DFT results

freestanding anatase-phase (I41/amd) TiO2 nanosheet with (101) faces and 4 cation layers, 2×1 slab, coverage of 2 HF per 39 Å² on each face by r²SCAN on r²SCAN+rVV10 geometries (remark: not checked against measurements; these methods wrongly put other TiO2 phases below rutile) -> energy above the bulk rutile polymorph (P42/mnm) plus free HF at 0 K -179.9 meV per cation, parent-crystal energy referenced to the bulk P42/mnm rutile phase -42.5 meV per cation